{"formula": "BiNiIO₆", "sg": "P-31c", "case": "at 300 kelvin", "xc": "DFT (r2SCAN)", "median MFP of heat-carrying phonons [nm]": 23, "median velocity of the phonons responsible for heat conduction [km s⁻¹]": 2.2, "median τ of heat-carrying phonons [ps]": 10}